Task: estimate the DFT (r2SCAN) result for SnCeBa$_2$O$_6$ [Fm$\bar{3}$m, No. 225].
Answer: highest pure quadrupole resonance frequency of oxygen 0.721 MHz

Q: What does r2SCAN+rVV10 give for NaTl2IrCl6 [Fm-3m]?
A: The highest pure quadrupole resonance frequency of chlorine is 18.2 MHz.